{"compound": "free-standing HfO2 slab (parent phase: tetragonal P42/nmc, orientation: (110), cation layers: 8)", "system": "lattice allowed to relax in the film plane, areas evaluated as cut, nothing adsorbed, axes of the 3.6 × 3.6 × 5.2 Å cell", "method": "r²SCAN+rVV10", "remark": "not checked against measurements", "average nearest-neighbour bond length in cation plane 7 starting from the higher-vacuum-level face [Å]": 2.120, "average nearest-neighbour bond length in cation plane 8 starting from the higher-vacuum-level face [Å]": 2.044}